* monoclinic CGaTi$_3$ (C2/m, #12), Mg$_{\mathrm{Ti}}$ (next to 1 C), 1 in 18: PET-OMAD-S (machine-learned potential) substitutional energy 1.25 eV
* BaSr3Zn2 (C2/m), neutral Sr vacancy (site 3 of 3), 36-atom cell, from the pure elements: r²SCAN formation enthalpy 1.17 eV
* Ruddlesden-Popper Ba2ZrO4 (I4/mmm), Ce substituting for Zr, 1 in 5: BEEF-vdW calculated widest gap in the density of states around E$_F$ 2.300 eV, calculated HOMO-LUMO gap 2.300 eV
* trigonal C$_6$Hf$_2$Nb$_3$Ta (P$\bar{3}$m1, #164), neutral V$_{\mathrm{Hf}}$, 36-atom cell, from the pure elements: r²SCAN+SOC (remark: doubtful: it includes the strain energy of another functional's geometry) formation enthalpy 6.46 eV
* orthorhombic Mg$_8$SeTe$_7$ (Pmm2, #25): PET-OMat-S (machine-learned potential) E$_{form}$ -0.92 eV/atom
* orthorhombic AlGa$_5$P$_6$ (Pmm2, #25), neutral Al$_{\mathrm{P}}$ (site 2 of 4), 24-atom cell: r²SCAN+D3(BJ)-ATM (remark: doubtful: the moment doesn't fit the electron count, so bands are partly filled on this k-mesh) total spin moment per cell 0.778 μ_B, maximum site-projected spin moment 0.111 μ_B
* tetragonal BrC$_2$CsN$_2$Ni (I4/mmm, #139): LAK magnetization M 0.14 μB per atom
* Ca2Pt2In (C2/c), (010) surface, 11.3 Å film: GGA-PBEsol density of electronic states g(E) within roughly 0.2 eV on either side of the Fermi level 0.459 states/eV per atom
* rhombohedral BaCuGaPd (R3m, #160): HSE06 calculated E$_{gap}$ 0.00 eV
* orthorhombic Ag$_{12}$AuCu (Cmmm, #65): PET-OMat-S (machine-learned potential) volume 17.4 A^3/atom
* orthorhombic BaBrHO(010) surface (Pnma, #62), 4.3 Å film: HSEsol+SOC calculated E$_{gap}$ 5.35 eV
* NbMoN (P4/nmm), (110) surface, 8.7 Å film: HSE06 calculated E$_{gap}$ 0.00 eV
* monoclinic AsCs$_4$P$_5$ (Cm, #8): PET-OMat-S (machine-learned potential) volume 38.5 A^3/atom
* Cd3HgZn3S7 (R3m), neutral F interstitial, 42-atom cell, from the pure elements: SevenNet-l3i5 (machine-learned potential) formation enthalpy -2.15 eV
* B-type Sc2O3 (C2/m), P substituting for O (site 3 of 5), 1 in 27: HSE06 (remark: doubtful: the result may have an error that comes from the set-up or the analysis) average bond length at the dopant site (4 nearest neighbors) 2.462 Å
* InAlAsSb (R3m), (11-20) surface, 4.3 Å film: LDA (remark: doubtful: it includes the strain energy of another functional's geometry) surface energy γ 0.52 J/m^2
* tetragonal Ge$_2$MnPdSr(100) surface (I$\bar{4}$m2, #119), 4.3 Å film: HISS (remark: doubtful: it includes the strain energy of another functional's geometry) surface energy γ 0.99 J/m^2
* MgY4Te5 (I4/m): v2-sregTM density of electronic states g(E) within roughly 0.4 eV on either side of the Fermi level 0.595 states/eV per atom
* monoclinic Ni$_3$Pt$_4$W$_2$(100) surface (C2/m, #12), 8.1 Å film: WC (remark: doubtful: it includes the strain energy of another functional's geometry) surface energy γ 3.42 J/m^2
* trigonal NbNi$_8$Pt$_3$ (P3m1, #156), neutral B$_{\mathrm{i}}$, 36-atom cell, from the pure elements: r²SCAN formation enthalpy 0.53 eV
* ScInN2 (Pmma), C substituting for N (next to 5 In and 1 Sc), 1 in 16: r²SCAN cell parameter a 6.469 Å, b-axis lattice constant 3.245 Å, lattice constant c 9.220 Å, average bond length at the dopant site (6 nearest neighbors) 2.310 Å, ΔV$_{atom}$/V$_{atom}$ 0.734 %
* Fe2Co2Ni5Au3 (Cm): EAM (force field) shear sound speed (polycrystalline) 1.846 km s⁻¹, elastic-constant Debye temperature T$_D$ 266.4 K
* triclinic S$_2$Sb$_6$Se$_4$Te$_3$ (P1, #1), neutral V$_{\mathrm{Se}}$ (site 1 of 4), 30-atom cell, from the pure elements: PBEsol+D3(BJ) (remark: doubtful: it includes the strain energy of another functional's geometry) formation enthalpy 2.25 eV
* hexagonal close-packed aluminum, Hg$_{\mathrm{Al}}$, 1 in 48: HSE06 density of electronic states g(E) within roughly 0.4 eV on either side of the Fermi level 0.387 states/eV per atom